SrLaPd<sub>2</sub>Sb<sub>2</sub> [P-3m1] was studied in r2SCAN, where its near-Fermi-level density of states (DOS, window half-width ≈ 0.2 eV) equals 0.282 states/eV per atom, its Hill shear modulus equals 26.61 GPa, its VRH Young's modulus equals 70.86 GPa, its elastic tensor component C<sub>11</sub> equals 132.7 GPa, its elastic tensor component C<sub>12</sub> equals 93.46 GPa and its elastic tensor component C<sub>13</sub> equals 34.10 GPa.